GdCd3 (space group P63/mmc) was studied in DFT (r2SCAN), where its reflectance at 450 nm equals 52 %, its reflectance at 550 nm equals 60 %, its reflectance at 633 nm equals 59 % and its reflectance at 650 nm equals 59 %.

Zn2NF (space group I-42d) was studied in r²SCAN shifted to the HSE06 gap, where its index of refraction at 589 nm for light polarized perpendicular to the c-axis equals 2.19 and its refractive index n in the crystallographic c direction at λ = 589 nm equals 2.13.

MgAgSb (space group F-43m) was studied in r²SCAN+rVV10, where its shortest Ag–Sb bond length equals 2.81 Å and its shortest Mg–Ag bond length equals 2.81 Å.

Within r²SCAN+rVV10 shifted to the HSE06 gap, RbLaTeSe (space group R3m) is found to have a calculated excess of the optical onset over the energy gap of 0.51 eV, an energy at which direct absorption first reaches 10 per micrometre of 3.09 eV, a 589 nm absorption coefficient due to k-conserving transitions of 0.00 per μm and a photovoltaic efficiency limit of a 0.5 μm film from direct optical transitions of 4.5 %.

CuFe3Cr8S16 (space group P-4m2) was studied in DFT (r2SCAN), where its worst-axis resistivity scaling figure of merit ρ_0 × λ equals 159 ×10⁻¹⁶ Ω m² and its transport spin polarization equals 100 %.

RbNpH2Br8 (space group P-1) was studied in r²SCAN+rVV10, where its m*_e (∥ layers) equals 12 m0, its electron DOS mass m_de equals 11 m0, its effective conduction band density of states (300 K) equals 8.6e+20 cm^-3, its energy of the next same-spin conduction band above the lowest conduction band equals 0.00 eV, its valence-band hole effective mass equals 8.6 m0 and its in-plane hole effective mass equals 5.8 m0.

Within DFT (r2SCAN), Ca2PdZn2 (space group C2/c) is found to have an ε″ (interband, 3 eV) of 5.6 and an ε″ (interband, 5 eV) of 4.1.

Within DFT (r2SCAN), La2NbIr4Ge3 (space group P-4m2) is found to have an average Bader volume per La atom of 20.3 Å^3, an average Bader volume per Nb atom of 14.7 Å^3, an average Bader volume per Ir atom of 22.5 Å^3 and an average Bader volume per Ge atom of 15.1 Å^3.

Within r²SCAN+rVV10, Cs2ThIBr5 (space group I4mm) is found to have an electron DOS mass m_de of 17 m0, an effective conduction band density of states (300 K) of 1.8e+21 cm^-3, a splitting between the lowest and second-lowest conduction bands of 0.11 eV, a valence-band hole effective mass of 1.4 m0, a hole DOS mass m_dh of 2.9 m0 and a hole effective density of states (Nv) at 300 K of 1.2e+20 cm^-3.

InTeSe (space group P21/c) was studied in r²SCAN+rVV10, where its normalized first moment of the occupied Te 5p projected density of states about the VBM equals -2.16 eV, its per-atom electron population of the occupied Se(4p) states equals 4.3 and its normalized first moment of the occupied Se 4p projected density of states about the VBM equals -3.38 eV.

MoO(P2O7) (space group P21/c) was studied in r²SCAN shifted to the HSE06 gap, where its n_∞ equals 1.84, its electronic part of the relative permittivity (ε_el) equals 3.37, its index of refraction at 589 nm equals 1.92, its optical birefringence (λ → ∞) equals 0.117, its birefringence (λ = 589 nm) equals 0.169 and its reciprocal dispersive power equals 12.

MgNiRh2N (space group P4/mmm) was studied in DFT (r2SCAN), where its per-atom electron population of the occupied Ni(3d) states equals 8.8, its barycentre of the filled part of the Ni 3d band referenced to the Fermi energy equals -2.04 eV, its per-atom electron population of the occupied Rh(4d) states equals 8.3, its barycentre of the filled part of the Rh 4d band referenced to the Fermi energy equals -2.74 eV, its per-atom electron population of the occupied N(2p) states equals 4.1 and its barycentre of the filled part of the N 2p band referenced to the Fermi energy equals -7.10 eV.

BaNiAuSn2 (space group P4/nmm) was studied in DFT (r2SCAN), where its average Bader charge of Ba equals 1.25 e, its average Bader charge of Ni equals -0.55 e, its average Bader charge of Au equals -0.81 e and its average Bader charge of Sn equals 0.05 e.

InRhF6 (space group R-3) was studied in r²SCAN shifted to the HSE06 gap, where its n_∞ equals 1.64, its electronic part of the relative permittivity (ε_el) equals 2.70, its index of refraction at 589 nm equals 1.67, its optical birefringence (λ → ∞) equals 0.018, its birefringence (λ = 589 nm) equals 0.021 and its reciprocal dispersive power equals 37.

MgFeV(P2O7)2 (space group P1) was studied in hybrid DFT (HSE06), where its calculated direct band gap equals 2.91 eV.

Cs2LiTlBi2 (space group Ibam) was studied in r²SCAN+rVV10, where its Tl 6s contribution to N(E_F) in states per eV per Tl atom equals 0.039, its Tl 6p contribution to N(E_F) in states per eV per Tl atom equals 0.004, its Bi 6s contribution to N(E_F) in states per eV per Bi atom equals 0.00 and its Bi 6p contribution to N(E_F) in states per eV per Bi atom equals 0.13.

Within hybrid DFT (HSE06), Ag2H2P2O7 (space group Fddd) is found to have a calculated direct band gap of 4.02 eV and a calculated band gap with SOC of 3.97 eV.

ZrZn (space group Pm-3m) was studied in DFT (r2SCAN), where its ε″ (interband, 3 eV) equals 18 and its ε″ (interband, 5 eV) equals 6.2.

Within r²SCAN+U, V4O3F9 (space group P1) is found to have a per-atom electron population of the occupied V(3d) states of 2.9, a normalized first moment of the occupied V 3d projected density of states about the VBM of -3.37 eV, a per-atom electron population of the occupied O(2p) states of 4.6, a normalized first moment of the occupied O 2p projected density of states about the VBM of -3.64 eV, a per-atom electron population of the occupied F(2p) states of 5.6 and a normalized first moment of the occupied F 2p projected density of states about the VBM of -4.95 eV.

Within DFT (r2SCAN), Co3RuS8 (space group R-3) is found to have a bulk modulus B_0 of 128 GPa.

Se2O3F2 (space group P-1) was studied in r²SCAN+rVV10, where its electron DOS mass m_de equals 8.2 m0, its effective conduction band density of states (300 K) equals 5.9e+20 cm^-3, its splitting between the lowest and second-lowest conduction bands equals 0.00 eV, its valence-band hole effective mass equals 4.7 m0, its hole DOS mass m_dh equals 7.1 m0 and its hole effective density of states (Nv) at 300 K equals 4.8e+20 cm^-3.

Within DFT (r2SCAN), Nb5Mo4Au (space group P4/mmm) is found to have a bulk modulus B_0 of 212 GPa.

Sr4CeTh3P8 (space group R-3m) was studied in r²SCAN+rVV10, where its calculated energy gap equals 0.79 eV.

Within DFT (r2SCAN), La2AgIn3 (space group Cm) is found to have a per-atom electron population of the occupied La(5d) states of 2.1, a barycentre of the filled part of the La 5d band referenced to the Fermi energy of -1.89 eV, a per-atom electron population of the occupied La(4f) states of 0.1, a barycentre of the filled part of the La 4f band referenced to the Fermi energy of -1.30 eV, a per-atom electron population of the occupied Ag(4d) states of 9.7 and a barycentre of the filled part of the Ag 4d band referenced to the Fermi energy of -4.94 eV.

Ba9As4S15 (space group R3m) was studied in r²SCAN+rVV10, where its K/μ equals 2.13, its P-wave velocity V_P equals 3.79 km s⁻¹, its transverse elastic wave velocity v_t equals 2.04 km s⁻¹, its mean acoustic wave velocity equals 2.27 km s⁻¹, its T_Debye equals 219 K and its lower limit of lattice thermal conductivity equals 0.46 W m-1 K-1.

MoBr3 (space group P63/mcm) was studied in r²SCAN+U+rVV10 shifted to the HSE06 gap, where its n_∞ equals 2.18, its electronic part of the relative permittivity (ε_el) equals 4.73, its index of refraction at 589 nm equals 2.30, its optical birefringence (λ → ∞) equals 0.174, its birefringence (λ = 589 nm) equals 0.221 and its reciprocal dispersive power equals 11.

HfTi3 (space group P63/mmc) was studied in DFT (r2SCAN), where its per-atom electron population of the occupied Hf(5d) states equals 3.3, its barycentre of the filled part of the Hf 5d band referenced to the Fermi energy equals -1.72 eV, its per-atom electron population of the occupied Ti(3d) states equals 2.9 and its barycentre of the filled part of the Ti 3d band referenced to the Fermi energy equals -1.41 eV.

AgOsOCl4 (space group P-1) was studied in r²SCAN+rVV10, where its N(E_F) including spin-orbit coupling equals 0.52 per eV per atom.

Nb14WFe (space group Cmmm) was studied in DFT (r2SCAN), where its formation energy equals 0.02 eV per atom.

V2Ru3Ir3 (space group P-6m2) was studied in DFT (r2SCAN), where its worst-axis resistivity scaling figure of merit ρ_0 × λ equals 12.3 ×10⁻¹⁶ Ω m².

TlPdTc2O8 (space group P-1) was studied in DFT (r2SCAN), where its electron band mass equals 1.50 m0.

CaGeAs (space group P4/nmm) was studied in DFT (r2SCAN), where its average Bader charge of Ca equals 1.43 e, its average Bader charge of Ge equals -0.06 e and its average Bader charge of As equals -1.38 e.